Computed values

tetragonal ordered Mg1.5Cd1.5Pt2Au (I4/mmm) by HSE (remark: doubtful) -> mixing energy relative to Mg3Pt2Au and Cd3Pt2Au in the P4/mmm structure -4.720 meV/atom